Simulation summary

crystal, space group, system, theory, E_vac − EF [eV]
Hf4ZrC4, I4/m, "(110) surface, ending in Zr over HfC", r2SCAN, 2.69
YAuAl, Pnma, "(100) surface, ending in Y over Al", r2SCAN, 2.61
Y5S7, C2/m, "(010) surface, ending in Y5S7 over Y5S7", r2SCAN, 3.41
Mg₂RhZn, "Cmcm, no. 63", "(001) face, terminated by half a plane of Zn over Mg₂Rh", r2SCAN, 3.71
ThPtIn, P-62m, "(0001) surface, ending in Th3Pt over Pt2In3", r2SCAN, 3.27
Co₅Si, "Pmmn, no. 59", "(010) face, terminated by half a plane of CoSi over 2 Co", r2SCAN, 4.74
La₂NiAl₄Ge₂, "I4/mmm, no. 139", "(103) face, terminated by La over Al", r2SCAN, 2.84
InTaS₂, "P-6m2, no. 187", "(10-13) face, terminated by InS₂ over Ta", r2SCAN, 4.99